DFT results

crystal; symmetry; case; functional; remark; isotropic ¹¹B hyperfine coupling a [MHz]; axial ¹¹B hyperfine coupling b (A∥ = a + 2b) [MHz]
disilicon dinitride oxide; Cmc2_1, orthorhombic; (V_O–B_Si) defect complex, charge 0, spin 1/2, about C1 symmetry, nucleus: B with 3 N at 1.47 to 1.48 Å, part of the defect, 3.75 Å from the atom with the most spin; HSE06; in a test radical the isotropic part was over 25% off the all-electron value; -0.29; 0.68